- Au3Cd2 (C2/m): SevenNet-0 (machine-learned potential) modulus of rigidity (Hill average) 7.49 GPa, VRH-averaged elastic modulus E 21.86 GPa
- monoclinic ZrTiN2 (C2/m), (100) face, 6.7 Å film: DFT-PBE work function Φ 2.5 eV
- monoclinic In2Ga2SSe3 (Cm), 2D sheet, 2 layers: r2SCAN+D3(BJ) theoretical Eg 1.6 eV
- monoclinic W4S7Se (Pm), Ga substitutional on W (Ga_W) (site 3 of 4), 12.5% Ga: PBE+D3(BJ) (remark: doubtful) net μ_spin per cell 0.089 Bohr magnetons, highest spin magnetic moment among all atomic sites 0.015 Bohr magnetons
- monoclinic Li2ScSbS4 (C2/m): LAK theoretical Eg 1.3 eV
- cubic KNaGeF6 (F-43m), O substitutional on F (O_F), 4.17% O: HSE06@PBE (remark: doubtful) theoretical widest DOS gap near the Fermi level EF 3.874 eV
- monoclinic Be2CdZnTe3Se (Cm), (010) face, 6.2 Å film: DFT-r2SCAN (remark: doubtful: it includes the strain energy of another functional's geometry) surface energy per unit area 0.4 J/m2
- fluorite CdF2 (Fm-3m), (110) surface, 11.2 Å film: HSE06@PBE conduction band minimum below the vacuum level 3.8 eV [expt.: CdF2 (fluorite, Fm-3m): electron affinity = 4 eV (single crystal, photoemission yield)]
- HfTiN2 (Pmmn), (010) surface, 4.4 Å film: MACE-MPA-0 (machine-learned potential) surface energy per unit area 1.4 J/m2
- SnGeBi4Se8 (Cm): MACE-MPA-0+D3(BJ) (machine-learned potential) atomic volume 27 Å^3/atom
- tetragonal NaNbO3 (P4/mbm): GW (G₀W₀@PBE) theoretical Eg 2.7 eV [expt.: NaNbO3 (Pbcm): band gap = 3.28 eV (approximate)]
- orthorhombic SnSi3O8 (Immm): DFT-r2SCAN theoretical widest DOS gap near the Fermi level EF 4.066 eV, theoretical energy gap between occupied and unoccupied states 4.066 eV